{"compound": "β-Si₃N₄(0001), 6.0 nm⁻² NH₂ + 6.0 nm⁻² NH, + 2.7 nm⁻² HCl", "system": "one impact of a neutral 25 eV Ar atom, incident along the normal, on a line that passes 1.67 Å from Cl 1.9 Å above the top and 1.51 Å from H 0.5 Å above the top, slab at 0 K, depths below the host's highest atom, negative above it", "method": "r²SCAN molecular dynamics", "remark": "one trajectory, not a mean", "kinetic energy of the projectile (at 38.5 fs) [eV]": 19.58, "kinetic energy of the projectile (at 45.2 fs) [eV]": 18.60, "kinetic energy of the projectile (at 57.8 fs) [eV]": 9.88, "kinetic energy of the projectile (at 60.4 fs) [eV]": 7.90, "kinetic energy of the projectile (at 125.4 fs) [eV]": 2.58, "kinetic energy of the projectile (at 165.8 fs) [eV]": 5.47}
{"compound": "amorphous SiO₂ with 1.4 free OH groups per nm²", "system": "one impact of a neutral 25 eV Kr atom, incident along the normal, aimed at a point 0.1 Å from the highest Si atom, on a line that passes 1.28 Å from O at the top and 1.96 Å from H 0.1 Å above the top, slab at 0 K, depths below the host's highest atom, negative above it", "method": "r²SCAN molecular dynamics", "remark": "the total energy wasn't well conserved; one trajectory, not a mean; a learned potential made the glass", "kinetic energy of the projectile (at 1.3 fs) [eV]": 25.02, "kinetic energy of the projectile (at 10.3 fs) [eV]": 24.83, "kinetic energy of the projectile (at 19.3 fs) [eV]": 23.34, "kinetic energy of the projectile (at 28.3 fs) [eV]": 18.26, "kinetic energy of the projectile (at 40.3 fs) [eV]": 6.76, "kinetic energy of the projectile (at 80.8 fs) [eV]": 0.25}
{"compound": "bare Si0.5Ge0.5(100), with buckled dimers (p(2×2))", "system": "one impact of a neutral 5 eV H atom, incident along the normal, on a line that passes 0.80 Å from Ge at the top and 1.81 Å from Ge 1.5 Å below the top, slab at 0 K, depths below the host's highest atom, negative above it", "method": "r²SCAN molecular dynamics", "remark": "one trajectory, not a mean", "kinetic energy of the projectile (at 0.3 fs) [eV]": 5.09, "kinetic energy of the projectile (at 2.3 fs) [eV]": 5.28, "kinetic energy of the projectile (at 4.2 fs) [eV]": 6.25, "kinetic energy of the projectile (at 6 fs) [eV]": 6.78, "kinetic energy of the projectile (at 7.7 fs) [eV]": 2.51, "kinetic energy of the projectile (at 8.4 fs) [eV]": 3.93}
{"compound": "hydroxylated α-Al₂O₃(0001) with 15.3 bridging OH per nm²", "system": "one impact of a neutral 25 eV Ar atom, incident at 0° to the surface normal, trajectory 1.44 Å from H (height 0.8 Å above the top) and 0.95 Å from a top-level O, 0 K slab, snapshot at peak projectile force", "method": "r²SCAN molecular dynamics", "remark": "the total energy wasn't well conserved; one trajectory, not a mean", "kinetic energy of the projectile [eV]": 15.10}
{"compound": "monolayer hexagonal BN (h-BN), freestanding", "system": "one impact of a neutral 5 eV F atom, vertical incidence, aimed 0.1 Å from the highest B, line passing 0.10 Å from an B and 1.38 Å from an N, both at z = 0 (the top), slab 0 K, depth below the host's top atom, negative above", "method": "r²SCAN molecular dynamics", "remark": "one trajectory, not a mean", "kinetic energy of the projectile (at 76.8 fs) [eV]": 0.82}
{"compound": "CH₃-terminated Si(111)", "system": "one impact of a neutral 50 eV Ar atom, incidence along the normal, b = 0.96 Å to H at height 2.3 Å above the top and b = 0.99 Å to H at height 2.3 Å above the top, aimed 0.1 Å from the highest Si atom, slab at 0 K, depths referenced to the host's highest atom, positive below, negative above", "method": "r²SCAN molecular dynamics", "remark": "one trajectory, not a mean", "kinetic energy of the projectile (at 0.8 fs) [eV]": 50.01, "kinetic energy of the projectile (at 5 fs) [eV]": 49.75, "kinetic energy of the projectile (at 9.2 fs) [eV]": 47.28, "kinetic energy of the projectile (at 13.7 fs) [eV]": 35.61, "kinetic energy of the projectile (at 14.7 fs) [eV]": 32.10, "kinetic energy of the projectile (at 19.7 fs) [eV]": 18.74}
{"compound": "bare W(110) plus 14.2 O/nm²", "system": "one impact of a neutral 15 eV Ar atom, incident along the normal, aimed at a point 0.1 Å from the middle of the widest gap between the top atoms, on a line that passes 1.47 Å from O 1.2 Å above the top and 1.59 Å from O 1.2 Å above the top, slab at 0 K, depths below the host's highest atom, negative above it", "method": "r²SCAN molecular dynamics", "remark": "one trajectory, not a mean", "kinetic energy of the projectile (at 64.3 fs) [eV]": 4.76, "kinetic energy of the projectile (at 77 fs) [eV]": 6.11, "kinetic energy of the projectile (at 88.8 fs) [eV]": 6.33, "kinetic energy of the projectile (at 100.6 fs) [eV]": 6.34, "kinetic energy of the projectile (at 112.3 fs) [eV]": 6.33}
{"compound": "free-standing single-layer graphene", "system": "one impact of a neutral 25 eV F atom, incident along the normal, aimed at a point 0.1 Å from the highest C atom, on a line that passes 0.10 Å from C at the top and 1.36 Å from C at the top, slab at 0 K, depths below the host's highest atom, negative above it", "method": "r²SCAN molecular dynamics", "remark": "one trajectory, not a mean", "kinetic energy of the projectile (at 63.1 fs) [eV]": 0.40}